First-principles data

| compound | symmetry | theory | electrons per atom (filled shells, Cs 5p) | band centre from the valence band top (filled shells, Cs 5p) [eV] | electrons per atom (filled shells, Si 3p) | electrons per atom (filled shells, Te 5s) | band centre from the valence band top (filled shells, Te 5s) [eV] | electrons per atom (filled shells, Te 5p) |
|---|---|---|---|---|---|---|---|---|
| Cs₃SiTe₃ | C2/m | r²SCAN+rVV10 | 6.0 | -8.49 | 2.5 | 1.8 | -9.94 | 4.9 |